## monoclinic AlBa3In3Pt3Zn2 (Cm, No. 8)
PET-OMat-S (machine-learned potential) results
bulk modulus: 48 GPa

## orthorhombic platinum silicide (Pnma, No. 62), +2% uniaxial strain parallel to [001]
MACE-MPA-0 (machine-learned potential) results
lowest optical phonon at the zone centre (negative if imaginary): 23.94 cm⁻¹